{"compound": "β-gallium(II) sulfide", "space_group": "P63/mmc, #194", "system": "S-site vacancy", "method": "HSE06", "acceptor level (0/-) above Ev [eV]": 1.76, "acceptor level (0/-) below Ec [eV]": 0.64, "double acceptor level (-/2-) above Ev [eV]": 2.20, "double acceptor level (-/2-) below Ec [eV]": 0.20}
{"compound": "SrCu2GeSe4", "space_group": "Ama2", "system": "Tb on Sr's site", "method": "r²SCAN with HSE06 band edges", "remark": "4f levels left out", "transition level (+/-) above Ev [eV]": 1.48, "transition level (+/-) below Ec [eV]": 0.22}
{"compound": "antifluorite sodium sulfide", "system": "interstitial S", "method": "r²SCAN with HSE06 band edges", "remark": "further charges may be stable", "double donor level (2+/+) above Ev [eV]": 0.12, "double donor level (2+/+) below Ec [eV]": 3.41, "donor level (+/0) above Ev [eV]": 0.48, "donor level (+/0) below Ec [eV]": 3.05, "transition level (0/2-) above Ev [eV]": 2.77, "transition level (0/2-) below Ec [eV]": 0.76}
{"compound": "La3ZnAlS7", "space_group": "P63, #173", "system": "N replacing S, Wyckoff position 2b at (1/3, 2/3, 0.78)", "method": "DD-RSH-CAM", "transition level (3+/0) above Ev [eV]": 0.65, "transition level (3+/0) below Ec [eV]": 3.04, "acceptor level (0/-) above Ev [eV]": 0.94, "acceptor level (0/-) below Ec [eV]": 2.74}
{"compound": "SrCuSbOSe2", "space_group": "P21/m, #11", "system": "vanadium replacing Cu", "method": "HSE06", "remark": "further charges may be stable", "transition level (2-/4-) above Ev [eV]": 1.76, "transition level (2-/4-) below Ec [eV]": 0.10}
{"compound": "Ag2Al2TeSe3", "space_group": "C2, #5", "system": "Fe replacing Al", "method": "HSE06", "acceptor level (0/-) above Ev [eV]": 0.83, "acceptor level (0/-) below Ec [eV]": 1.37}
{"compound": "CaSc2O4 (calcium scandate)", "space_group": "Fd-3m, #227", "system": "O-site vacancy", "method": "HSE06", "remark": "further charges may be stable", "double donor level (2+/+) above Ev [eV]": 2.99, "double donor level (2+/+) below Ec [eV]": 2.58, "donor level (+/0) above Ev [eV]": 4.16, "donor level (+/0) below Ec [eV]": 1.41}
{"compound": "Ca4Ta2O9", "space_group": "P21/c, #14", "system": "H interstitial", "method": "DD-RSH-CAM", "transition level (+/-) above Ev [eV]": 5.41, "transition level (+/-) below Ec [eV]": 1.63}
{"compound": "Na2PtH6", "space_group": "Fm-3m", "system": "interstitial Pt", "method": "HSE06", "triple donor level (3+/2+) above Ev [eV]": 0.74, "triple donor level (3+/2+) below Ec [eV]": 3.86, "double donor level (2+/+) above Ev [eV]": 2.01, "double donor level (2+/+) below Ec [eV]": 2.59, "donor level (+/0) above Ev [eV]": 2.73, "donor level (+/0) below Ec [eV]": 1.87}
{"compound": "beta-mercury sulfide", "system": "Hg-site vacancy", "method": "r²SCAN+rVV10 with HSE06 band edges", "double donor level (2+/+) above Ev [eV]": 0.38, "double donor level (2+/+) below Ec [eV]": 0.01, "donor level (+/0) above Ev [eV]": 0.39, "donor level (+/0) below Ec [eV]": 0.00}
{"compound": "CuScHfS4", "space_group": "Imma, #74", "system": "Sc antisite on the Hf site", "method": "r²SCAN with HSE06 band edges", "acceptor level (0/-) above Ev [eV]": 0.01, "acceptor level (0/-) below Ec [eV]": 0.89}
{"compound": "Ag2ZnSiTe4", "space_group": "I-4, #82", "system": "H interstitial", "method": "HSE06", "transition level (+/-) above Ev [eV]": 0.63, "transition level (+/-) below Ec [eV]": 0.93}